optB88-vdW//r2SCAN+rVV10 gives the reaction Y(MeCp)3 → C18H20Y* + H* (by C-H scission, with the H going to the surface's N; Y(MeCp)3 = tris(methylcyclopentadienyl)yttrium) on clean TiN(100) (slab cell with a surface area of 1.16 nm²) (remark: r2SCAN+rVV10 missed its lab check on barriers) an ETS − EIS, with the adsorbed state as initial state (IS) of 1.20 eV and a transition-state level, with the zero of energy at the separated reactants of 0.04 eV.